cyclo[C(O)CHCH2CHCHCHCHCH] adsorbed on Rh(100) by RPBE//rev-vdW-DF2 (remark: the same calculation in rev-vdW-DF2 missed its lab check) → formation energy (against H2O(g), CH4(g) and H2(g)) 9.79 eV
PH2 on (110)-oriented tetragonal MoSi2 with a mixed Mo/Si terminating layer by r2SCAN+rVV10//rev-vdW-DF2 (remark: the same calculation in rev-vdW-DF2 missed its lab check) → formation energy (against PH3(g) and H2(g)) -1.26 eV
AlH(CH3) on Al/Sc-terminated Al3Sc(111) with 8.6 preadsorbed Br atoms/nm², 1.16 nm² cell by rev-vdW-DF2 (remark: this method missed its lab check on clean surfaces; an adsorbed state may be short-lived) → formation energy (against Al(s) and CH4(g)) 0.46 eV, change in adsorption energy from the clean surface (positive if weaker) 0.78 eV
adsorbed O atom on δ-phase Ni2Si(100) (setting b < a < c) with Ni termination and a precoverage of 5.7 CO per nm², 1.05 nm² cell by optB88-vdW//rev-vdW-DF2 (remark: the same calculation in rev-vdW-DF2 missed its lab check on clean surfaces) → formation energy (against H2O(g) and H2(g)) -0.32 eV, change in adsorption energy from the clean surface (positive if weaker) 0.03 eV
SiH3SiH2SiH2 on the Co/Si-terminated (100) surface of CoSi at an initial CO coverage of 3.4 nm⁻², 1.17 nm² cell by r2SCAN+rVV10//rev-vdW-DF2 (remark: the same calculation in rev-vdW-DF2 missed its lab check on clean surfaces; an adsorbate has partly split; the slab's lower magnetic state isn't used) → formation energy (against SiH4(g) and H2(g)) -3.19 eV
N at the O site near the SiO2-on-GaN polar-face interfaces, 1.2 Å into the amorphous SiO2 from interface 2, the N face, (000-1), of GaN against SiO2, at a site bonded to 2 Si, Fermi level at the VBM of GaN, against N2 molecules and O2 molecules by hybrid DFT (HSE06) (remark: one site in one model; not checked against measurements) → formation energy (charge 0) 4.19 eV, formation energy (charge -1) 5.90 eV
SiH2Cl on the Ni/Si-terminated (111) surface of NiSi at an initial PF3 coverage of 2.6 nm⁻², 1.16 nm² cell by RPBE//rev-vdW-DF2 (remark: the same calculation in rev-vdW-DF2 missed its lab check on clean surfaces) → formation energy (against SiH4(g), HCl(g) and H2(g)) -0.81 eV, change in adsorption energy from the clean surface (positive if weaker) 0.37 eV
SiH3SiH2 adsorbed on Ru/Si-terminated CsCl-type RuSi(110) precovered with 6.2 CO per nm², 0.97 nm² cell by optB88-vdW//rev-vdW-DF2 (remark: the same calculation in rev-vdW-DF2 missed its lab check on clean surfaces) → formation energy (against SiH4(g) and H2(g)) -1.03 eV
OH adsorbed on Al/Rh-terminated RhAl(110) precovered with 8.9 O per nm², 1.01 nm² cell by rev-vdW-DF2 (remark: this method missed its lab check on clean surfaces; the surface itself rearranges; may include a further rebuilding of the surface) → formation energy (against H2O(g) and H2(g)) -0.99 eV, change in adsorption energy from the clean surface (positive if weaker) -0.31 eV
SiHCl2 adsorbed on the Si-terminated (110) face of Mo3Si after preadsorption of 3.7 PF3 species per nm², 1.35 nm² cell by optB88-vdW//rev-vdW-DF2 (remark: the same calculation in rev-vdW-DF2 missed its lab check on clean surfaces) → formation energy (against HCl(g), SiH4(g) and H2(g)) -2.39 eV, change in adsorption energy from the clean surface (positive if weaker) 0.45 eV
SiH2Cl adsorbed on the CH3CH(CH3)O-precovered, Si-terminated C54-TiSi2(111) surface (4.4 CH3CH(CH3)O/nm²), 1.36 nm² cell by optB88-vdW//rev-vdW-DF2 (remark: the same calculation in rev-vdW-DF2 missed its lab check on clean surfaces; the surface itself rearranges; the layer rearranges into a higher form than its reference, and a lower one may exist; the layer has a lower arrangement that the search missed; the search may have missed a lower arrangement of the layer) → formation energy (against SiH4(g), HCl(g) and H2(g)) -0.27 eV, change in adsorption energy from the clean surface (positive if weaker) 1.07 eV
COH adspecies on the Al termination of Ni2Al3(10-11) by RPBE//rev-vdW-DF2 (remark: the same calculation in rev-vdW-DF2 missed its lab check) → formation energy (against CH4(g), H2O(g) and H2(g)) 2.04 eV
In_Al defect near the interface between amorphous Al2O3 and the amorphous In3GaZn2O8 beneath it, 0.3 Å into the amorphous Al2O3 from interface 1, at a site bonded to 4 O, Fermi level at the VBM of amorphous In3GaZn2O8, against tetragonal In and fcc Al by hybrid DFT (HSE06) (remark: one site in one model; a hybrid's energy for a metal is a doubtful reference; not checked against measurements) → formation energy (charge 0) 4.53 eV
Si(CH3)2 adsorbed on Al/Cu-terminated θ-CuAl2(101) by optB88-vdW//rev-vdW-DF2 (remark: the same calculation in rev-vdW-DF2 missed its lab check) → formation energy (against CH4(g), SiH4(g) and H2(g)) 0.27 eV
CCOH on η2-CuAl(001), Al/Cu termination, axes chosen so that b < c < a by optB88-vdW//rev-vdW-DF2 (remark: the same calculation in rev-vdW-DF2 missed its lab check) → formation energy (against CH4(g), H2O(g) and H2(g)) 3.43 eV
O interstitial close to the Si(001)/Si2N2O interface, 0.6 Å into the Si from interface 2, bonded to 2 Si at charge 0, bonded to 2 Si at charge -2, Fermi level at the VBM of Si, against O2 molecules by DFT (r2SCAN) (remark: one site in one model; the defect moves or rebonds away from this site; not checked against measurements) → formation energy (charge 0) -3.93 eV, formation energy (charge -1) -0.15 eV